Computed values

* La2Zn2Al4SiGe in Amm2, no. 38: PBEsol+SOC density of states within about 0.2 eV of the Fermi level 0.506 states/eV per atom